Calculated properties

Task: estimate the PBE0-D3(BJ)/SMD//B3LYP-D4 with no outer waters result for the aqueous conversion of [Ni(NH2O)(H2O)5]⁺ (octahedral, triplet, ligand bound by 1 amine N) to [Ni(NH2OH)(OH)(H2O)4]⁺ (octahedral, triplet, ligand bound by 1 O on N, protonated at amine N) (balanced by liquid water; ligand, in any protonation state: hydroxylamine) (remark: not checked against measurements).
Answer: ΔG⦵ at 25 °C -3.1 kJ mol⁻¹

Task: estimate the PBE0-D3(BJ)/SMD//B3LYP-D4 with no outer waters result for the aqueous conversion of [ScCl2(H2O)5]⁺ (pentagonal bipyramidal, singlet) to [ScCl2(H2O)4]⁺ (octahedral, singlet) (any H2O consumed or released counted as liquid water) (remark: not checked against measurements).
Answer: ΔG⦵ at 25 °C -21.6 kJ mol⁻¹

Task: estimate the ωB97M-V/SMD//B3LYP-D4 with 12 explicit outer waters and a learned potential's vibrations result for the aqueous conversion of [HfF(OH)3(H2O)3] (capped octahedral, singlet) to [HfF(OH)3(H2O)2] (octahedral, singlet) (any H2O consumed or released counted as liquid water) (remark: not checked against measurements; unsure by about 10 kJ/mol).
Answer: ΔG⦵ at 25 °C 6.0 kJ mol⁻¹

Task: estimate the r2SCAN-D4/SMD//B3LYP-D4 with no outer waters result for the aqueous conversion of [Sc(C4H4O6)(H2O)4]⁺ (pentagonal bipyramidal, singlet, ligand bound by 1 alcohol OH and 2 carboxyl O, protonated at alcohol O and coordinated alcohol O) to [Sc(C4H4O6)(H2O)3]⁺ (octahedral, singlet, ligand bound by 1 alcohol OH and 2 carboxyl O, protonated at alcohol O and coordinated alcohol O) (balanced by liquid water; ligand, in any protonation state: L-tartrate) (remark: not checked against measurements).
Answer: ΔG⦵ at 25 °C 15.5 kJ mol⁻¹

Task: estimate the r2SCAN-D4/SMD//B3LYP-D4 with no outer waters result for the aqueous conversion of [Ce(HPO4)(H2O)8]⁺ (tricapped trigonal prismatic, doublet, ligand bound by 1 phosphoryl O, protonated at phosphoryl O) to [Ce(HPO4)(H2O)6]⁺ (capped trigonal prismatic, doublet, ligand bound by 1 phosphoryl O, protonated at phosphoryl O) (balanced by liquid water; ligand, in any protonation state: phosphate) (remark: not checked against measurements; Ce's f orbital was held fixed, which can move it by several kJ/mol).
Answer: ΔG⦵ at 25 °C 14.0 kJ mol⁻¹

Task: estimate the ωB97M-V/SMD//B3LYP-D4 with 12 explicit outer waters and a learned potential's vibrations result for the aqueous conversion of C3H3O4⁻ (singlet, closed by a hydrogen bond from an acidic OH to another of its oxygens, protonated at carboxyl O) to C3H3O4⁻ (singlet, protonated at carboxyl O) (ligand, in any protonation state: malonate) (remark: not checked against measurements; unsure by about 10 kJ/mol; a structure keeps a stray imaginary mode).
Answer: ΔG⦵ at 25 °C 4.0 kJ mol⁻¹

Task: estimate the PBE0-D3(BJ)/SMD//B3LYP-D4 with no outer waters result for the aqueous conversion of [Ru(NH2OH)2(H2O)4]³⁺ (octahedral, doublet, ligand bound by 1 O on N and 1 amine N, protonated at O on N and amine N) to [Ru(NH2OH)2(H2O)4]³⁺ (octahedral, doublet, ligand bound by 2 amine N, protonated at O on N ×2) (ligand, in any protonation state: hydroxylamine) (remark: not checked against measurements).
Answer: ΔG⦵ at 25 °C 4.2 kJ mol⁻¹

Task: estimate the ωB97M-V/SMD//B3LYP-D4 with no outer waters result for the aqueous conversion of [PbF(H2O)3]⁺ (distorted seesaw, singlet) to [PbF(H2O)5]⁺ (pentagonal pyramidal, singlet) (any H2O consumed or released counted as liquid water) (remark: not checked against measurements).
Answer: ΔG⦵ at 25 °C 17.8 kJ mol⁻¹

Q: What does r2SCAN-D4/SMD//B3LYP-D4 with no outer waters give for the aqueous conversion of [MgCl(OH)(H2O)4] (octahedral, singlet) to [MgCl(OH)(H2O)2] (tetrahedral, singlet) (any H2O consumed or released counted as liquid water) (remark: not checked against measurements)?
A: The ΔG⦵ at 25 °C is 8.1 kJ mol⁻¹.

Q: What does LC-ωPBE-D3(BJ)/SMD//B3LYP-D4 with no outer waters give for the aqueous conversion of [Zr(C2O4)(H2O)6]²⁺ (dodecahedral, singlet, ligand bound by 2 carboxyl O) to [Zr(C2O4)(H2O)7]²⁺ (capped square antiprismatic, singlet, ligand bound by 2 carboxyl O) (balanced by liquid water; ligand, in any protonation state: oxalate) (remark: not checked against measurements)?
A: The ΔG⦵ at 25 °C is 39.2 kJ mol⁻¹.

Q: What does ωB97M-V/SMD//B3LYP-D4 with no outer waters give for the aqueous conversion of [Ga(C2H8N2)2(H2O)2]³⁺ (octahedral, singlet, ligand bound by 4 amine N) to [Ga(C2H9N2)2(OH)2(H2O)]³⁺ (trigonal bipyramidal, singlet, ligand bound by 2 amine N, protonated at amine N ×2) (balanced by liquid water; ligand, in any protonation state: ethylenediamine) (remark: not checked against measurements)?
A: The ΔG⦵ at 25 °C is 33.1 kJ mol⁻¹.

Task: estimate the r2SCAN-D4/SMD//B3LYP-D4 with no outer waters result for the aqueous conversion of [MoOF2(OH)2]⁻ (distorted trigonal bipyramidal, doublet) to [MoOF2(OH)2(H2O)]⁻ (octahedral, doublet) (any H2O consumed or released counted as liquid water) (remark: not checked against measurements).
Answer: ΔG⦵ at 25 °C 8.5 kJ mol⁻¹